Simulation summary

otherwise Cl-terminated Ge(001)-(2×1), reaction AsH2C(CH3)3(g) → AsHC(CH3)3* + H* (dissociative adsorption) at the two atoms of one dimer (bare Ge and bare Ge), surface supercell of 2.56 nm² | transition-state theory on RPBE//r2SCAN+rVV10 (remark: r2SCAN+rVV10 missed its lab check on barriers) | log10 of the rate constant of crossing the barrier in s⁻¹ (from the adsorbed state, 300 °C): 4.9 | log10 of the rate constant of crossing the barrier in s⁻¹ (from the adsorbed state, 400 °C): 6.1 | log10 of the rate constant of crossing the barrier in s⁻¹ (from the adsorbed state, 500 °C): 7.0
a-SiO2 surface, OH coverage 4.1 nm⁻², reaction O-H* + O-Cu(dmap)* → (O)2Cu* + Hdmap (later ligand exchange; following O-H* + Cu(dmap)2 → O-Cu(dmap)* + Hdmap; the grafted Cu is bonded to one O of the surface; dmap = 1-dimethylamino-2-propoxo), surface supercell of 1.45 nm² | transition-state theory on RPBE//r2SCAN+rVV10 (remark: r2SCAN+rVV10 missed its lab check on barriers; may be largely strain; one patch of a glass that a learned potential made; the products lie above the transition state; this method's largest rise lies between other states) | log10 of the rate constant of crossing the barrier in s⁻¹ (from the start of the path, 100 °C): 10.9 | log10 of the rate constant of crossing the barrier in s⁻¹ (from the start of the path, 200 °C): 11.3 | log10 of the rate constant of crossing the barrier in s⁻¹ (from the start of the path, 300 °C): 11.6 | log10 of the rate constant of crossing the barrier in s⁻¹ (from the start of the path, 400 °C): 11.8